Q: What does PBE0-D3(BJ)/SMD//B3LYP-D4 give for Cd–Se oxidation by H2O2(aq) in CdSe modeled as the Cd(OH)(H2O)2-SeH cluster (3 further explicit waters, etchant at 1 mol/L, a second alternative to the lowest path found, multistep oxidation) (remark: this method missed its lab check; the vibrations don't confirm a saddle; the metal has fewer neighbors than in many solids, so may react far more easily than its film; the metal may hold too few waters; ωB97M-V's barriers on metals are below measured ones)?
A: The activation free energy at 25 °C (largest rise from the reactants or any earlier minimum) is 94.5 kJ/mol.

Task: estimate the r2SCAN-D4/SMD//B3LYP-D4 result for the aqueous cleavage of the Si-O bond of Si(OH)3-OPO(OH)2 (a cluster model of phosphosilicate glass) by OH⁻ with N(CH3)4⁺ (3 additional explicit water molecules, 1 M preassociated etchant, alternative associative pathway, not the lowest path found) (remark: this method missed its lab check).
Answer: activation free energy at 25 °C (largest rise from the reactants or any earlier minimum) 52.1 kJ/mol

Q: What does PBE0-D3(BJ)/SMD//B3LYP-D4 give for the aqueous cleavage of the Ta-O bond of TaO(OH)2-OTaO(OH)2 (a cluster model of Ta2O5) by HF2⁻ with NH4⁺ (3 further explicit waters, etchant at 1 mol/L, its parts already together, an alternative to the lowest path found, a path on which the metal first binds the new group) (remark: this method missed its lab check; the vibrations don't confirm a saddle; the metal has fewer neighbors than in many solids, so may react far more easily than its film; the metal may hold too few waters; ωB97M-V's barriers on metals are below measured ones; forms with a further bridge, which can be much lower, were left out)?
A: The activation free energy at 25 °C (largest rise from the reactants or any earlier minimum) is 67.1 kJ/mol.

Task: estimate the r2SCAN-D4/SMD//B3LYP-D4 result for the aqueous cleavage of the Si-O bond of Si(CH3)2-O in the ring Si(CH3)2O(SiH2O) (a cluster model of a low-k organosilicate) by acid hydrolysis with H3O⁺ (extra explicit waters: 3, etchant: 1 M, mechanism: direct (no adduct), path: alternative to the lowest found) (remark: this method missed its lab check; probably too high, as the hydronium must stay beside the bond).
Answer: activation free energy at 25 °C (largest rise from the reactants or any earlier minimum) 55.4 kJ/mol

Q: What does r2SCAN-D4/SMD//B3LYP-D4 give for Si–N bond cleavage by F⁻ in the silicon nitride cluster model SiF3-NHSi(OH)3 in aqueous solution (3 additional explicit H₂O, etchant at 1 mol L⁻¹, associative reaction path) (remark: this method missed its lab check; ωB97M-V's Si-N barriers are far below those from measured etch rates)?
A: The activation free energy at 25 °C (largest rise from the reactants or any earlier minimum) is 36.3 kJ/mol and the log₁₀(k_TST/s⁻¹) per bond (25 °C, [etchant] = 1 M) is 6.4.

Q: What does ωB97M-V/SMD//B3LYP-D4 give for the wet-etch step in which aqueous H2O2 breaks the Sc-O bond of the Sc2O3 cluster model Sc(OH)2(H2O)-OSc(OH)2(H2O) while keeping its own O-O bond (1 M etchant, 3 extra explicit solvent waters, competing path to the lowest found, bond from metal to incoming group forms first) (remark: this method missed its lab check; the metal has fewer neighbors than in many solids, so may react far more easily than its film; the metal may hold too few waters; ωB97M-V's barriers on metals are below measured ones; forms with a further bridge, which can be much lower, were left out)?
A: The activation free energy at 25 °C (largest rise from the reactants or any earlier minimum) is 52.1 kJ/mol.

Task: estimate the ωB97M-V/C-PCM//B3LYP-D4 result for the oxidative attack of H2O2 on the Si–Si bond of SiF3–SiH2F (a cluster representing silicon) in water (1 M etchant, 3 extra explicit solvent waters, competing path to the lowest found, oxidation in multiple steps) (remark: this method missed its lab check).
Answer: activation free energy at 25 °C (largest rise from the reactants or any earlier minimum) 52.2 kJ/mol

Q: What does LC-ωPBE-D3(BJ)/SMD//B3LYP-D4 give for the aqueous oxidation of the Ge-H bond of Ge(GeH3)(SiH3)2-H (a cluster model of SiGe) by HO2⁻ (3 further explicit waters, etchant at 1 mol/L, one-step oxidation) (remark: this method missed its lab check; ωB97M-V's barriers for Ge and SiGe are far above those from measured etch rates)?
A: The activation free energy at 25 °C (largest rise from the reactants or any earlier minimum) is 152.3 kJ/mol and the log₁₀(k_TST/s⁻¹) per bond (25 °C, [etchant] = 1 M) is -13.9.

Q: What does DLPNO-CCSD(T)/CBS//B3LYP-D4 plus ωB97M-V/SMD solvation give for the reaction of SiH3-SiH3 with H2O in water breaking the Si-Si bond (Si cluster model) (in pure water, 4 extra waters treated explicitly, direct reaction without adduct formation, not the most favorable pathway found) (remark: this method missed its lab check)?
A: The activation free energy at 25 °C (largest rise from the reactants or any earlier minimum) is 149.4 kJ/mol.

Task: estimate the ωB97M-V/SMD//B3LYP-D4 result for H2O2/F⁻ oxidation of the Ge-Ge bond in GeH2(OH)-GeH3, a cluster model of germanium, in water (3 extra explicit water molecules, etchant 1 M with components pre-complexed, non-lowest alternative, multi-step oxidation) (remark: this method missed its lab check; rough, as a constrained structure stands in for a saddle; probably too high, as this functional overestimates saddles with a long O-O bond; ωB97M-V's barriers for Ge and SiGe are far above those from measured etch rates).
Answer: activation free energy at 25 °C (largest rise from the reactants or any earlier minimum) 139.6 kJ/mol

Q: What does LC-ωPBE-D3(BJ)/SMD//B3LYP-D4 give for Cd–Te oxidation by Br2(aq) in CdTe modeled as the Cd(OH)(H2O)2-TeH cluster (multistep oxidation in 1 M etchant with 3 extra explicit solvent waters) (remark: this method missed its lab check; rough, as its top isn't a saddle; the metal has fewer neighbors than in many solids, so may react far more easily than its film; the metal may hold too few waters; ωB97M-V's barriers on metals are below measured ones)?
A: The activation free energy at 25 °C (largest rise from the reactants or any earlier minimum) is 8.7 kJ/mol and the log₁₀(k_TST/s⁻¹) per bond (25 °C, [etchant] = 1 M) is 11.3.

Task: estimate the ωB97M-V/C-PCM//B3LYP-D4 result for the Si–F bond-breaking reaction of Si(OH)3-F with water in the aqueous phase (6 additional explicit water molecules, pure water, associative mechanism) (remark: this method missed its lab check).
Answer: activation free energy at 25 °C (largest rise from the reactants or any earlier minimum) 72.8 kJ/mol and log10 of the reaction rate per bond in 1/s from the Eyring equation for pure water at 25 °C 0.0

Q: What does ωB97M-V/SMD//B3LYP-D4 give for the Si-O bond-breaking step in wet etching of SiO2 (modeled by the Si(OH)2F-OSiH3 cluster) by liquid water (4 additional explicit water molecules, pure water, associative mechanism) (remark: this method missed its lab check)?
A: The activation free energy at 25 °C (largest rise from the reactants or any earlier minimum) is 55.4 kJ/mol and the log10 of the reaction rate per bond in 1/s from the Eyring equation for pure water at 25 °C is 3.1.

Q: What does r2SCAN-D4/SMD//B3LYP-D4 give for the scission of the Si-N bond of SiF3-NHSiH3 (a Si3N4 model cluster) by OH⁻ in aqueous solution (etchant at 1 mol/L, no additional explicit waters, associative path) (remark: this method missed its lab check; with so few waters the barrier may be far off; ωB97M-V's Si-N barriers are far below those from measured etch rates)?
A: The activation free energy at 25 °C (largest rise from the reactants or any earlier minimum) is 104.5 kJ/mol and the log₁₀(k_TST/s⁻¹) per bond (25 °C, [etchant] = 1 M) is -5.5.

Task: estimate the LC-ωPBE-D3(BJ)/SMD//B3LYP-D4 result for the wet chemical oxidation of the Si-Si bond in silicon (cluster model SiH(SiH3)(OH)-SiH3) by aqueous ClO⁻ (etchant conc. 1 M, single-step oxidation, 3 added explicit H₂O) (remark: this method missed its lab check; only the oxidant's O transfer was searched, and its Cl transfer may be much faster).
Answer: activation free energy at 25 °C (largest rise from the reactants or any earlier minimum) 45.3 kJ/mol and log₁₀(k_TST/s⁻¹) per bond (25 °C, [etchant] = 1 M) 4.9

Task: estimate the LC-ωPBE-D3(BJ)/SMD//B3LYP-D4 result for Si–C bond cleavage in the SiC or SiCO cluster model SiF3-CH2CH2SiH3 by F⁻ in aqueous solution (associative alternative to the lowest reaction path identified, at 1 M etchant with 3 more explicit waters) (remark: this method missed its lab check).
Answer: activation free energy at 25 °C (largest rise from the reactants or any earlier minimum) 134.3 kJ/mol